DFT-r2SCAN run on Na4Al3Si3O12(BH4) (space group P-43n) finished: ratio of bulk to shear moduli (K/G) = 1.80, longitudinal speed of sound = 6.63 km s⁻¹, shear wave velocity = 3.75 km s⁻¹, average elastic wave velocity vm = 4.17 km s⁻¹, Debye temperature TD = 530 K, minimum lattice thermal conductivity κ_min = 1.4 W m-1 K-1
r²SCAN+U run on Cu2Mn2O7 (space group C2/c, No. 15) finished: average partial charge on copper by Bader partitioning = 1.28 e, average partial charge on manganese by Bader partitioning = 2.02 e, average partial charge on oxygen by Bader partitioning = -0.94 e
r²SCAN+U shifted to the HSE06 gap run on Fe2GaO4 (space group C2/c, No. 15) finished: long-wavelength limit of the optical refractive index n∞ = 2.33, high-frequency dielectric constant ε∞ = 5.45, index of refraction at 589 nm = 2.12, optical birefringence (λ → ∞) = 0.269, birefringence (λ = 589 nm) = 0.263, optical absorption edge at 1 μm⁻¹ (direct transitions only) = 1.15 eV
DFT-r2SCAN run on AuCu3-type USn3 finished: average partial charge on uranium by Bader partitioning = 1.28 e, average partial charge on tin by Bader partitioning = -0.43 e
r²SCAN+U run on MgCo5(P2O7)4 (space group P1) finished: avg. Bader vol. (Mg) = 5.1 Å3, avg. Bader vol. (Co) = 8.6 Å3, avg. Bader vol. (P) = 2.8 Å3, avg. Bader vol. (O) = 14.9 Å3
DFT-r2SCAN run on CaNiGe2Si (space group I4mm, No. 107) finished: bare conduction-electron plasma energy Ep = 5.16 eV, lowest principal unscreened plasma frequency = 4.50 eV, lowest plasmon frequency = 15.70 eV, fraction of incident sunlight absorbed by an opaque specimen = 40 %, T_lum (film thickness 10 nm) = 22 %, width of the photon-energy range with hyperbolic dispersion = 0.00 eV
r²SCAN+rVV10 run on Ca4BiSbS (space group I4mm, No. 107) finished: 6s orbital population per Bi atom (occupied states) = 1.8, bismuth 6s band centre (filled states only, valence band top at zero) = -9.97 eV, 6p orbital population per Bi atom (occupied states) = 4.9, bismuth 6p band centre (filled states only, valence band top at zero) = -1.36 eV, 5s orbital population per Sb atom (occupied states) = 1.8, antimony 5s band centre (filled states only, valence band top at zero) = -8.42 eV
DFT-r2SCAN run on Mo4Mn3 (space group P6/mmm, No. 191) finished: width of the photon-energy range with hyperbolic dispersion = 0.00 eV, average imaginary part of the interband relative permittivity (800–2500 nm) = 71